Ga-Zn-O in the amorphous phase (Ga:Zn at. ratio 1:2), Zn atom (bonded to 4 O; to 3 O without the defect; 3.68 Å from the defect) at interstitial H (charge -1; as H on metal; nearest metals Ga at 1.7 Å, Zn at 1.7 Å, Ga at 2.6 Å, Zn at 2.9 Å and Zn at 3.3 Å) by DFT (r2SCAN) (remark: such values missed their lab check; a learned potential made the glass; usually not the lowest form at this charge) -> quadrupole coupling C_Q of ⁶⁷Zn 13.9 MHz, field-gradient asymmetry η 0.46
amorphous In-Zn oxide (In:Zn = 1:2), Zn atom (bonded to 4 O; 2.75 Å from the defect) at an O vacancy holding two H (charge +2; as one H on metal and a hydroxyl; the missing O was bonded to 1 In and 3 Zn; nearest metals Zn at 1.7 Å, In at 1.9 Å, Zn at 2.2 Å, Zn at 2.7 Å and In at 3.3 Å) by LAK on r²SCAN geometries (remark: such values missed their lab check; a learned potential made the glass) -> quadrupole coupling C_Q of ⁶⁷Zn 25.5 MHz
Ga-Zn-O in the amorphous phase (Ga:Zn at. ratio 1:5), Zn atom (bonded to 4 O; 4.00 Å from the defect) at interstitial H (charge -1; as H on metal; nearest metals Zn at 1.6 Å, Zn at 1.7 Å, Zn at 2.7 Å, Zn at 2.9 Å and Zn at 3.0 Å) by LAK on r²SCAN geometries (remark: such values missed their lab check; a learned potential made the glass; usually not the lowest form at this charge; includes a lasting rearrangement of the glass) -> quadrupole coupling C_Q of ⁶⁷Zn -25.0 MHz
In-Zn-O in the amorphous phase (In:Zn at. ratio 1:5), Zn atom (bonded to 4 O; 3.12 Å from the defect) at interstitial H (charge -1; as a hydroxyl; nearest metals Zn at 2.3 Å, Zn at 2.3 Å, Zn at 2.5 Å, Zn at 2.5 Å and In at 2.6 Å) by LAK on r²SCAN geometries (remark: such values missed their lab check; a learned potential made the glass; it may ionize in a larger cell; metals trap two of the electrons, and in HSE06 such forms are almost never as stable as charge +1) -> quadrupole coupling C_Q of ⁶⁷Zn 37.0 MHz
amorphous In-Zn oxide (In:Zn = 1:1), Zn atom (bonded to 4 O; 2.50 Å from the defect) at interstitial H (charge -1; as a hydroxyl; nearest metals Zn at 2.4 Å, Zn at 2.5 Å, Zn at 2.6 Å, Zn at 2.8 Å and In at 3.3 Å) by HSE06 on r²SCAN geometries (remark: such values missed their lab check; a learned potential made the glass; it may ionize in a larger cell; metals trap two of the electrons, and in HSE06 such forms are almost never as stable as charge +1) -> quadrupole coupling C_Q of ⁶⁷Zn 15.2 MHz
amorphous indium gallium zinc oxide with an atomic ratio of In:Ga:Zn = 1:3:6, Zn atom (bonded to 4 O; 4.00 Å from the defect) at an O vacancy (charge 0; the missing O was bonded to 1 In, 1 Ga and 2 Zn; nearest metals In at 1.6 Å, Ga at 1.9 Å, Zn at 2.1 Å, Zn at 2.1 Å and Zn at 3.5 Å) by DFT (r2SCAN) (remark: such values missed their lab check; a learned potential made the glass) -> quadrupole coupling C_Q of ⁶⁷Zn 26.7 MHz, field-gradient asymmetry η 0.58